{"compound": "reaction HI* → H* + I* on Mo(110) precovered with 2.3 (Cp) per nm²", "system": "cell cross-section 1.75 nm^2", "method": "r2SCAN+rVV10//rev-vdW-DF2", "remark": "the same calculation in rev-vdW-DF2 missed its lab check on clean surfaces' barriers; any barrier to entering the layer is left out; the saddle is mainly another motion than the bond's breaking", "TS energy vs. gas-phase reactant [eV]": -0.93}
{"compound": "formation of CH₃C(CH₂)(CH₃)NH₂* and H* from (CH₃)₃CNH₂* on the Rh(111) slab with Cp preadsorbed at a surface density of 1.9 nm⁻²", "system": "cell cross-section 1.57 nm^2", "method": "optB88-vdW//rev-vdW-DF2", "remark": "the same calculation in rev-vdW-DF2 missed its lab check on clean surfaces' barriers; any barrier to entering the layer is left out", "TS energy vs. gas-phase reactant [eV]": -0.46}
{"compound": "reaction Ir(EtCp)(cod)* → Ir(cyclo[C(CHCH3)CHCHCHCH])(cod)* + H* on Ir(211) precovered with 7.7 CO per nm²", "system": "1.82 nm² cell, cod: 1,5-cyclooctadiene", "method": "rev-vdW-DF2", "remark": "this method missed its lab check on clean surfaces' barriers; any barrier to entering the layer is left out", "TS energy vs. gas-phase reactant [eV]": -1.27}
{"compound": "the reaction CH3CH2I* → CH3CHI* + H* on Ru(0001) precovered with 5.9 CH3 per nm²", "system": "1.02 nm² cell", "method": "r2SCAN+rVV10//rev-vdW-DF2", "remark": "the same calculation in rev-vdW-DF2 missed its lab check on clean surfaces' barriers; the barrier may be too high, as the path starts above the reactants' lowest state; any barrier to entering the layer is left out", "TS energy vs. gas-phase reactant [eV]": -0.07}